Computed values

With r2SCAN meta-GGA, we obtain for Cu4La2SnZn in P-3m1 an unscreened intraband plasma energy of 3.93 eV, an unscreened plasma energy (minimum over polarisation directions) of 2.67 eV, a lowest plasmon energy of 12.42 eV, a −ε′/ε″ (633 nm) of 0.28, a solar absorptance αs (opaque) of 41 % and a T_lum (film thickness 10 nm) of 34 %. With r2SCAN meta-GGA, we obtain for Ni7P4Zr3 in C2/m an unscreened intraband plasma energy of 2.10 eV, an unscreened plasma energy (minimum over polarisation directions) of 1.67 eV, a lowest plasmon energy of 20.27 eV, a solar absorptance αs (opaque) of 48 %, a T_lum (film thickness 10 nm) of 23 % and a spectral width of the indefinite-permittivity range of 0.00 eV. Calculations on Au7GaSb2Sn2 in I4/mmm with r2SCAN meta-GGA yield a Sb 5p PDOS at EF (states/eV/Sb atom) of 0.65. Calculations on GeLa2Pd6 in R-3m with r2SCAN meta-GGA yield a n(La 5d) per atom summed over filled states of 2.0, an EF-referenced center of mass of the occupied La 5d partial DOS of -3.14 eV, a n(La 4f) per atom summed over filled states of 0.2, an EF-referenced center of mass of the occupied La 4f partial DOS of -2.74 eV, a n(Pd 4d) per atom summed over filled states of 9.3 and an EF-referenced center of mass of the occupied Pd 4d partial DOS of -3.31 eV. Calculations on Cr2IrRh in Pmmm with r2SCAN meta-GGA yield a formation energy per atom of -0.20 eV/atom. With r2SCAN+rVV10, we obtain for RbTlSe4 in Cm a nearest-neighbour Se–Se distance of 2.39 Å, a minimum Tl–Se interatomic distance of 3.13 Å and a minimum Rb–Se interatomic distance of 3.50 Å. Calculations on NbTa3Te8 in R-3m with HSE06 hybrid DFT yield a magnitude of the largest Nb magnetic moment within atomic spheres of 0.74 Bohr magnetons and a magnitude of the largest Ta magnetic moment within atomic spheres of 0.20 Bohr magnetons. With r2SCAN+rVV10, we obtain for GeInLaSe4 in P21 a formation energy per atom of -1.06 eV/atom. Calculations on C14H12IN3O6 in P-1 with r2SCAN+rVV10 yield a nearest-neighbour C–C distance of 1.38 Å and a minimum C–I interatomic distance of 2.10 Å. Calculations on F6K2Ti in Fm-3m with r2SCAN shifted to the HSE06 gap yield an energy at which direct absorption first reaches 10 per micrometre of 7.57 eV, an absorption coefficient at 589 nm from direct transitions of 0.00 per μm and a theoretical maximum power conversion efficiency of a 0.5 μm thick solar cell from direct absorption of 0.0 %. With r2SCAN+rVV10, we obtain for Li2NpScTe4 in P2/m a NV (300 K) of 1.3e+19 cm⁻³, a VB1–VB2 splitting in the spin channel of the VBM of 0.03 eV and an energy separation between the spin-up and spin-down valence-band maxima of 0.87 eV. With r2SCAN meta-GGA, we obtain for CCrGaMo in P63mc an absorption cross section per particle volume (C_abs/V) for a small sphere immersed in water, 400 to 700 nm of 11 μm²/μm³ and an absorption cross section per particle volume (C_abs/V) for a small sphere immersed in water, 700 to 1350 nm of 4.0 μm²/μm³. With r2SCAN+rVV10, we obtain for SrLa3Bi4 in P2/c a mean atomic volume of 37.0 Å³ per atom. With r2SCAN+rVV10, we obtain for H2O6P2Zr in P-3 a calculated smallest valence-to-conduction band separation at the same k-point of 5.02 eV. With r2SCAN meta-GGA, we obtain for GeHU in Cmcm a minimum U–H interatomic distance of 2.33 Å and a nearest-neighbour Ge–Ge distance of 2.52 Å. Calculations on HgZnS2 in Pmn21 with r2SCAN meta-GGA yield a m*h,a of 0.29 m_e, a mh* along c of 1.1 m_e and a hole mass along the b-axis of 25 m_e.